Simulation summary

At the r2SCAN on PBEsol geometries level, a random distribution of Cl on the N sublattice of Ta2N (P-3m1, no. 164) (concentration 36% on the nitrogen sublattice, 12.1 per 100 sites overall) (remark: the lattice partly rebuilt itself on relaxing; a cell changed shape, which a film might not allow; not fully relaxed) shows a density of states at the Fermi level of 0.47 states/(eV atom).
At the r2SCAN+rVV10 level, a C atom (in C8H25MoN4; bonded to 3 H and N; one of 8 alike) of reacted Mo(NMe2)4 (turned into C8H25MoN4 (with H from the slab, on Ru)) on H-covered Ru(0001) (θ = 1 ML, fcc sites) (adsorbed at an areal density of 0.99/nm²) (remark: other products may be lower) shows a minimum C–H bond length of 1.09 Å, a maximum C–H bond length of 1.10 Å, a C–N bond length of 1.45 Å and a perpendicular height above the outermost heavy atom of the adsorbate-free substrate of 3.5 Å.
At the HSE06 on r2SCAN geometries level, an O atom (bonded to 1 In, 2 Ga and 1 Zn at 1.89 to 2.22 Å) in amorphous InGaZnO4 (cooled at 3 K/ps) (defect-free, quenched sample 2) (remark: such values missed their lab check; a learned potential made the glass) shows a C_Q(¹⁷O) of -1.97 MHz.
According to r2SCAN+rVV10, the reaction BH3(g) → BH2* + H* (dissociative adsorption) at the two atoms of one dimer (bare Ge and bare Ge) on clean Si(001)-2×1, with its top two layers of Ge (2.36 nm² cell) (remark: not checked against measurements) has a pre-reaction adsorption energy, negative when bound of -1.43 eV and a reaction energy relative to the separated reactants of -1.47 eV.
According to DFT (r2SCAN), a Pt atom occupying an Al lattice site (Pt_Al) in theta-CuAl2 (remark: not checked against measurements) has a lowest principal value of the force dipole tensor (positive when it dilates the crystal) of -6.4 eV, an intermediate principal elastic dipole component (sign convention: positive = expansive) of -1.1 eV and a largest eigenvalue of the defect force-dipole tensor (positive when the defect expands the lattice) of 1.5 eV.
According to B2GP-PLYP-D3(BJ)//ωB97X-D3(BJ), the electron-impact fragmentation of BBr3(CO) gas into the cation BBr2(CO)⁺ and the atomic anion Br⁻ (remark: not checked against measurements) has a thermodynamic threshold energy at 0 K of 7.26 eV.
According to ωB97M-V//ωB97X-D3(BJ), gaseous WHCl4 (name: tetrachlorohydridotungsten) has a W 5d character of the added electron's orbital in the geometry-optimised anion of 73 %, a Cl 3p character of the added electron's orbital in the geometry-optimised anion of 24 % and an RMS orbital radius of the additional electron in the relaxed negative ion of 1.6 Å.
According to DFT (r2SCAN), an O2 molecule at an interstitial site in amorphous InGaZnO with an In:Ga:Zn ratio of 5:1:3 (adjacent to a void, where the charge 0 state is a triplet O2 molecule with one O bound to In (2.59 Å) and one bound to no metal) (remark: a learned potential made the glass; not checked against measurements, and a related check on crystals missed; one site in one model) has a (0/-1) CTL below the CBM of 0.23 eV.
According to DFT (PBEsol), a He interstitial defect (He_i) in 4H-SiC (in the lowest-energy configuration along its migration path) (remark: a rival form or path lies close; not checked against measurements) has a V_rel (q = 0) of 3.3 Å3.
According to rev-vdW-DF2, an ordered monolayer of the thiol C4H10S (R-SH → RS* + ½ H2, R = butyl) on Mo(110) (clean surface) (4.77 molecules/nm², 1 per cell) has a N_gauche in the tails of 0 per cell, a mean number of adsorbate–substrate bonds of 4 per molecule and an average distance from the adsorbate's S to the surface Mo atoms it is bonded to of 2.58 Å.
At the DFT (LDA) level, rutile TiO2 codoped with 4 In_Ti and 4 Ta_Ti per 8 f.u. (zero-stress geometry in P-421m, lowest-energy atomic arrangement found, directions of the perfect rutile cell, taking a ≤ b) (remark: not checked against measurements) shows a lattice constant a of 4.750 Å, a cell length b of 4.750 Å, a c-axis lattice constant of 3.193 Å and a formula-unit volume of 36.02 Å3.
According to r2SCAN on r2SCAN+rVV10 geometries, a free-standing (011) film of 8 cation layers cut from monoclinic (P21/c) Hf0.5Zr0.5O2 (Hf and Zr in alternate planes, at -1.5% biaxial strain, bare) (remark: not checked against measurements) has a surface energy (mean of both faces, relative to the equally strained crystal) of 1.7 J/m2, an energy with respect to strain-free monoclinic bulk (P21/c) of 501.2 meV per cation, an energy of the corresponding bulk at the same strain with respect to unstrained monoclinic (P21/c) bulk of 23.4 meV per cation and a magnitude of the vacuum potential step across the slab of 0.13 eV.
At the HSE06 (relaxed in HSE06) level, an O2 molecule at an interstitial site in amorphous InGaZnO with an In:Ga:Zn ratio of 1:3:6 (referenced to O2 gas with the Fermi level at the bottom of the conduction band, in the configuration beside a void that for defect charge 0 is triplet O2, one oxygen atom bonded to no metal and the other to zinc at 2.43 Å) (remark: a learned potential made the glass; not checked against measurements, and a related check on crystals missed; without dispersion; one site in one model) shows a ΔEf (charge 0) of 1.10 eV, a ΔEf (charge -1) of 0.47 eV and a ΔEf (charge -2) of 0.00 eV.
At the ωB97M-V//ωB97X-D3(BJ) level, cleavage of the HfCl3–NSi2H6 bond in gas-phase HfCl3(NSi2H6) (remark: not checked against measurements) shows a BDE at 0 K of 5.01 eV.
According to PBEsol on r2SCAN geometries, an additional rhenium atom in the amorphous Ti37Al27C36 matrix (largest interstitial voids as initial sites, relaxed, arithmetic mean over sites) (remark: the same calculation in r2SCAN missed its lab check; a learned potential made the glass; single hops understate the barrier to diffusion) has an activation energy of the lowest-barrier elementary jump of 1.35 eV and a solution energy at the transition state of the lowest-barrier hop (bulk Re reference) of 1.27 eV.
According to DFT (r2SCAN), a Ru interstitial defect (Ru_i) in TiTaN2 (I41/amd, no. 141) (alloy with an ordered atomic arrangement) has a net Bader charge of ruthenium of -0.13 e, a local magnetic moment on Ru of 0.0 μ_B, a V_rel of 24.3 Å3, a shortest Ru-N interatomic distance of 2.00 Å and a shortest Ru-Ti interatomic distance of 2.17 Å.